Simulation summary

vacancy on an O site with H incorporated, near the interface of Al2O3 on InP(001) with In termination, 0.1 Å into the amorphous Al2O3 from interface 1, the upper cation-terminated (001) face of InP against Al2O3 by HISS (remark: one site in one model; the passivant doesn't stay bonded at the defect; a nearby site is lower; a lower state of another sort isn't counted; includes a wider rearrangement of the stack; the same calculation in HSE06 missed its lab check) → transition level above valence band of InP (+3/+1) 1.08 eV